compound & symmetry & case & theory & remark & result \\
\hline
monoclinic ZrO2 & P21/c & Sr on Zr's site next to a vacancy of O, charge +1, spin 1/2, on the O site with 3 Zr at a mean 2.09 Å, about C1 symmetry & HSE & this charge is never the stable one & net unpaired spin on all oxygen atoms combined 1.03 electrons; net unpaired spin on all strontium atoms combined 0.00 electrons; net unpaired spin on all zirconium atoms combined -0.04 electrons \\
zircon-type ZrSiO$_4$ & - & P incorporated on the Si sublattice (P$_\text{Si}$), spin-1/2 center with charge 0, near-Cs symmetry & HSE & this charge is never the stable one & net unpaired spin on all oxygen atoms combined 0.22 electrons; net unpaired spin on all phosphorus atoms combined 0.01 electrons; net unpaired spin on all silicon atoms combined 0.02 electrons; net unpaired spin on all zirconium atoms combined 0.76 electrons \\
α-quartz silicon dioxide & P3$_2$21 & S–S complex (S$_\text{O}$–S$_\text{O}$), q = +1, S = 1/2, approximately C2 symmetry & PBEsol on HSE06 geometries & - & net unpaired spin on all oxygen atoms combined 0.13 electrons; net unpaired spin on all sulfur atoms combined 0.83 electrons; net unpaired spin on all silicon atoms combined 0.04 electrons \\
cubic yttrium(III) oxide & Ia$\bar{3}$ & Zr–vacancy complex (Zr$_\text{Y}$–Vac$_\text{O}$), charge state 0, total spin 1/2, Y site with CN = 6 (avg. Y–O 2.28 Å), point group ≈ C1 & PBEsol on HSE06 geometries & - & net unpaired spin on all oxygen atoms combined 0.33 electrons; net unpaired spin on all yttrium atoms combined 0.50 electrons; net unpaired spin on all zirconium atoms combined 0.17 electrons \\
diamond cubic silicon & Fd$\bar{3}$m & Te–O complex (Te$_\text{Si}$–O$_\text{i}$), spin-1/2 center with charge +1, near-Cs symmetry & PBEsol on HSE06 geometries & probably depends on the cell's size & net unpaired spin on all oxygen atoms combined 0.01 electrons; net unpaired spin on all silicon atoms combined 0.97 electrons; net unpaired spin on all tellurium atoms combined 0.03 electrons \\
anatase titania & I4$_1$/amd & Sc incorporated on the Ti sublattice (Sc$_\text{Ti}$), defect charge 0, electron spin 1/2, point symmetry close to C_2v & PBEsol on HSE06 geometries & a lower, rearranged state exists & net unpaired spin on all oxygen atoms combined 1.06 electrons; net unpaired spin on all scandium atoms combined 0.00 electrons; net unpaired spin on all titanium atoms combined -0.06 electrons \\
rutile SnO2 & P42/mnm & Sc on Sn's site, charge +1, spin 1, about C2v symmetry & HSE & - & net unpaired spin on all oxygen atoms combined 2.05 electrons; net unpaired spin on all scandium atoms combined -0.02 electrons; net unpaired spin on all tin atoms combined -0.03 electrons \\
tetragonal SrTiO3 & I4/mcm & Ru on Ti's site, charge +2, spin 1, about C1 symmetry & DD-PBE0 on HSE06 geometries & some of the distortion may be the host's own & net unpaired spin on all oxygen atoms combined 0.72 electrons; net unpaired spin on all ruthenium atoms combined 1.26 electrons; net unpaired spin on all strontium atoms combined 0.01 electrons; net unpaired spin on all titanium atoms combined 0.01 electrons \\